| Crystal | Case | Theory | Remark | Surface formation energy (mean of both faces, relative to the crystal and free O2 at 0 K) [J m⁻²] | Energy measured from the monoclinic (P21/c) bulk and a reservoir of free O₂ at 0 K [meV per cation] | E(parent bulk) − E(monoclinic P21/c bulk) [meV per cation] | Surface peroxide formation energy E_f per extra O atom (bare slab reference, O₂ reservoir, negative if favorable) [eV] | Ionisation energy change ΔIE from the bare film (bulk band-edge reference, two-face average) [eV] |
|---|---|---|---|---|---|---|---|---|
| freestanding (010)-oriented ZrO₂ thin film 6 cation layers thick, cut from the ferroelectric orthorhombic Pca2_1 phase | polar axis ∥ c, 1 O_ads (peroxide)/27 Å² on each face | one-shot HSE06 on r2SCAN+rVV10 orbitals and geometries | not checked against measurements | 1.9 | 594.0 | 62.4 | 0.264 | 0.03 |